DFT results

Mg₂SSe in P-4m2, +0.5% biaxial strain in the (100) plane
functional: M05
calculated bandgap energy: 5.3 eV